We ran r²SCAN on BaRhTeO$_{6}$ (#149) and found that its magnetic moment is 0.00 Bohr magnetons per atom.